compound  system  method  remark  result
S at the Σ9 (221)[1-10] symmetric tilt grain boundary in bcc Mo  substituting for Mo, 1.12 solute atoms per nm²  PBEsol + Landauer transport  the same calculation in r2SCAN missed its lab check on pure metals' clean boundaries; may not be converged  specific resistance added to the clean boundary's 0.013 fΩ m²; specific resistance 0.859 fΩ m²; mean electron reflection probability 51.5 %; Landauer conductance per area 0.6002 ×10¹⁵ S/m²
interstitial C at the asymmetric 64° grain boundary (8 -9 1 12)/(3 2 -5 -18) in hcp Ru  site ranked 66 of 106 from the most stable by a learned potential, 0.8 solute atoms per nm²  PBEsol + Landauer transport  the same calculation in r2SCAN missed its lab check on pure metals' clean boundaries  specific resistance added to the clean boundary's -0.017 fΩ m²; specific resistance 0.674 fΩ m²; mean electron reflection probability (incident from the (8 -9 1 12) grain) 52.7 %; mean electron reflection probability (incident from the (3 2 -5 -18) grain) 54.6 %; Landauer conductance per area 0.7958 ×10¹⁵ S/m²